First-principles data

compound; case; theory; remark; excess s-electron population in the atomic sphere over that of the same atom in the absence of the defect
amorphous InGaZnO4; "In atom (with a share of the trapped electrons; neighbours O at 2.10, 2.14 and 2.15 Å; nearest metal In at 2.87 Å; 3.4 Å from the defect) at interstitial H (charge -1; as a hydroxyl; nearest metals Ga at 2.4 Å, Ga at 2.4 Å, Zn at 2.6 Å, Zn at 3.1 Å and Zn at 3.1 Å)"; r2SCAN meta-GGA; "a learned potential made the glass; metals trap two of the electrons, and in HSE06 such forms are almost never as stable as charge +1; includes a lasting rearrangement of the glass"; 0.11
amorphous 3:1:2 indium-gallium-zinc oxide; "In atom (with a share of the trapped electrons; neighbours O at 2.15, 2.20, 2.24, 2.25 and 2.27 Å; nearest metal In at 3.13 Å; 1.78 Å from the defect) at an O vacancy (charge 0; the missing O was bonded to 3 In; nearest metals In at 1.8 Å, In at 1.8 Å, In at 2.1 Å, Ga at 3.6 Å and Zn at 3.7 Å)"; r2SCAN meta-GGA; a learned potential made the glass; 0.06
amorphous In-Ga-Zn oxide (In:Ga:Zn = 1:2:1); "In atom (with a share of the trapped electrons; neighbours O at 2.08, 2.17, 2.34 and 2.34 Å; nearest metal In at 2.73 Å; 3.35 Å from the defect) at an O vacancy holding one H (charge -1; as H on metal; the missing O was bonded to 1 Ga and 3 Zn; nearest metals Zn at 1.7 Å, Zn at 1.8 Å, Zn at 2.3 Å, Ga at 2.8 Å and In at 3.5 Å)"; r2SCAN meta-GGA; "a learned potential made the glass; metals trap two of the electrons, and in HSE06 such forms are almost never as stable as charge +1"; 0.14
amorphous 1:1:2 indium-gallium-zinc oxide; "Ga atom (with a share of the trapped electrons; neighbours O at 1.89, 1.92 and 1.93 Å; nearest metal Ga at 2.47 Å; 1.39 Å from the defect) at an O vacancy (charge 0; the missing O was bonded to 2 Ga and 1 Zn; nearest metals Ga at 1.4 Å, Ga at 1.4 Å, Zn at 2.1 Å, In at 3.1 Å and Zn at 3.2 Å)"; r2SCAN meta-GGA; a learned potential made the glass; 0.12
amorphous In-Zn mixed oxide with a molar In-to-Zn ratio of 2:1; "In atom (with a share of the trapped electrons; neighbours O at 2.14, 2.14, 2.16 and 2.16 Å; nearest metal In at 2.80 Å; 3.5 Å from the defect) at interstitial H (charge -1; as a hydroxyl; nearest metals In at 2.5 Å, In at 2.8 Å, In at 2.8 Å, In at 3.1 Å and In at 3.4 Å)"; r2SCAN meta-GGA; "a learned potential made the glass; metals trap two of the electrons, and in HSE06 such forms are almost never as stable as charge +1; includes a lasting rearrangement of the glass"; 0.07
amorphous 2:1:3 indium-gallium-zinc oxide; "Zn atom (with a share of the trapped electrons; neighbours O at 1.87, 2.19 and 2.22 Å; nearest metal In at 2.46 Å; 2.41 Å from the defect) at an O vacancy holding one H (charge -1; as H on metal; the missing O was bonded to 1 In, 1 Ga and 2 Zn; nearest metals In at 1.9 Å, Ga at 1.9 Å, Zn at 2.4 Å, Zn at 2.4 Å and Zn at 3.4 Å)"; r2SCAN meta-GGA; "a learned potential made the glass; it may ionize in a larger cell; metals trap two of the electrons, and in HSE06 such forms are almost never as stable as charge +1"; 0.15
a-Ga₂O₃; "Ga atom (with a share of the trapped electrons; neighbours O at 1.88, 1.96 and 1.99 Å; nearest metal Ga at 2.41 Å; 1.9 Å from the defect) at an O vacancy holding one H (charge -1; as H on metal; the missing O was bonded to 3 Ga; nearest metals Ga at 1.7 Å, Ga at 1.9 Å, Ga at 2.3 Å, Ga at 3.4 Å and Ga at 3.6 Å)"; r2SCAN meta-GGA; "a learned potential made the glass; metals trap two of the electrons, and in HSE06 such forms are almost never as stable as charge +1"; 0.20
amorphous Ga-Zn oxide (Ga:Zn = 1:2); "Ga atom (with a share of the trapped electrons; neighbours O at 1.82, 2.00 and 2.01 Å; H at 2.18 Å; nearest metal Ga at 2.46 Å; 1.61 Å from the defect) at an O vacancy holding one H (charge -1; as H on metal; the missing O was bonded to 2 Ga and 1 Zn; nearest metals Ga at 1.6 Å, Ga at 1.7 Å, Zn at 2.1 Å, Zn at 2.6 Å and Zn at 3.5 Å)"; r2SCAN meta-GGA; "a learned potential made the glass; metals trap two of the electrons, and in HSE06 such forms are almost never as stable as charge +1"; 0.10
amorphous Ga-Zn mixed oxide with a molar Ga-to-Zn ratio of 2:1; "Ga atom (with a share of the trapped electrons; neighbours O at 1.88, 1.89 and 1.92 Å; nearest metal Ga at 2.41 Å; 4.38 Å from the defect) at interstitial H (charge -1; as a hydroxyl; nearest metals Ga at 2.5 Å, Ga at 2.5 Å, Zn at 2.9 Å, Ga at 3.0 Å and Ga at 3.2 Å)"; r2SCAN meta-GGA; "a learned potential made the glass; metals trap two of the electrons, and in HSE06 such forms are almost never as stable as charge +1; includes a lasting rearrangement of the glass"; 0.10
amorphous In-Ga oxide (In:Ga = 1:1); "In atom (with a share of the trapped electrons; neighbours O at 2.15, 2.24, 2.24, 2.30 and 2.44 Å; nearest metal Ga at 2.68 Å; 2.86 Å from the defect) at interstitial H (charge -1; as a hydroxyl; nearest metals Ga at 2.4 Å, Ga at 2.5 Å, Ga at 2.5 Å, Ga at 2.8 Å and In at 2.9 Å)"; r2SCAN meta-GGA; "a learned potential made the glass; it may ionize in a larger cell; metals trap two of the electrons, and in HSE06 such forms are almost never as stable as charge +1; includes a lasting rearrangement of the glass"; 0.12
amorphous 10:1:1 indium-gallium-zinc oxide; "In atom (with a share of the trapped electrons; neighbours O at 2.16, 2.22, 2.31 and 2.41 Å; nearest metal In at 3.19 Å; 1.85 Å from the defect) at an O vacancy (charge 0; the missing O was bonded to 3 In; nearest metals In at 1.9 Å, In at 2.0 Å, In at 2.3 Å, In at 3.5 Å and In at 3.8 Å)"; r2SCAN meta-GGA; "a learned potential made the glass; it may ionize in a larger cell"; 0.15
amorphous Ga-Zn mixed oxide with a molar Ga-to-Zn ratio of 1:5; "Zn atom (with a share of the trapped electrons; neighbours O at 1.96 and 2.05 Å; nearest metal Zn at 2.41 Å; 4.02 Å from the defect) at interstitial H (charge -1; as a hydroxyl; nearest metals Zn at 2.4 Å, Zn at 2.4 Å, Zn at 2.6 Å, Zn at 2.6 Å and Zn at 2.7 Å)"; r2SCAN meta-GGA; "a learned potential made the glass; metals trap two of the electrons, and in HSE06 such forms are almost never as stable as charge +1; includes a lasting rearrangement of the glass"; 0.17